Calculated properties

* TiN–HfO2–SiO2 heterostructure with 1.8 nm of HfO2, 0.4 nm of SiO2 and an oxygen plane hosting 3 N: PBEsol interface lineup with HSE06 oxide band edges effective work function 4.17 eV
* TiC/HfO2 (2.5 nm)/SiO2 (0.7 nm) with 3 N in the oxygen plane and 4 Al in the contact plane: PBEsol interface line-up with HSE06 oxide band edges effective work function 4.23 eV